Compound	Space group	Theory	Remark	Formation energy [eV per atom]	measured
SrCa$_4$CdSe$_6$	C2/m, #12	GGA-PBEsol	-	-1.77	-
CuS	F$\bar{4}$3m, #216	r²SCAN	-	-0.30	CuS (covellite, P63/mmc): formation enthalpy = -53.1 kJ/mol (298.15 K)
MgGa$_4$	I4/m, #87	LDA	-	-0.01	-
TiNbAl$_4$	F$\bar{4}$3m, #216	SCAN	-	-0.35	-
MgHg$_2$SSe$_2$	P3m1, #156	r²SCAN	-	-0.54	-
V$_3$AuCu	I4mm, #107	GGA-PBEsol	-	-0.06	-
Rb$_2$AuBr	Cmcm, #63	HSE	-	-1.07	-
CdCa2SO6	R-3, rhombohedral	RPA@r²SCAN	-	-1.97	-
Pt$_4$Pd$_3$Al	I4/mmm, #139	SevenNet-0 (machine-learned potential)	-	-0.37	-
KMgRhH$_6$	F$\bar{4}$3m, #216	GGA-PBEsol	-	-0.28	-
SrSbAs$_2$	C2/m, #12	r²SCAN	-	-0.64	-
ScInSe$_2$	P6$_3$/mmc, #194	GGA-PBEsol	-	-1.19	-
Be2Sn2PAs3	C2	MACE-MPA-0 (machine-learned potential)	-	-0.20	-
LaY$_3$GePTe$_2$	Pm, #6	GGA-PBEsol	-	-1.45	-
ordered In$_{0.8}$Al$_{0.2}$Sb	Imm2, #44	r²SCAN	-	-0.24	-
Fr$_2$K$_3$I$_2$Br$_3$	C2/m, #12	r²SCAN+SOC	-	-1.93	-
SrOs$_2$O$_6$	P$\bar{3}$1m, #162	GGA-PBEsol	-	-1.52	-
ordered Mg$_3$Al$_{0.5}$Ga$_{0.5}$	P4/mmm, #123	HSE	-	-0.04	-
KZnSH	R$\bar{3}$m, #166	PET-MAD-S 1.6 (machine-learned potential)	-	-0.82	-
GaPS2TeSe	P1	GGA-PBEsol	-	-0.27	-
CdPbO$_3$	R$\bar{3}$, #148	LDA	-	-1.34	-
Ag$_2$B$_2$TeS$_2$Se	C2, #5	LDA	-	-0.16	-
ScGe$_2$InSe$_5$	P3m1, #156	HSE	doubtful: it includes the strain energy of another functional's geometry	-0.73	-
WSnS$_2$Se$_2$	R3m, #160	LDA	-	-0.42	-
galena (PbS)	Fm-3m	SCAN+rVV10	-	-0.62	formation enthalpy = -98 kJ/mol (rock-salt)
B$_3$AlPSb$_3$	R3m, #160	r²SCAN+D3(BJ)-ATM	-	0.31	-
NbSiC$_2$	R3m, #160	r²SCAN	-	0.02	-
A15 Ti$_3$Ir	-	r²SCAN	-	-0.62	-
Ta3NbN2	P3m1	AM05	-	-1.04	-
LiScAgAl	F$\bar{4}$3m, #216	LDA	-	-0.41	-
Mg4SSe2Te	R3m	optB88-vdW	doubtful: it includes the strain energy of another functional's geometry	-1.30	-
ScZnPO	P4/nmm, #129	r²SCAN	-	-1.88	-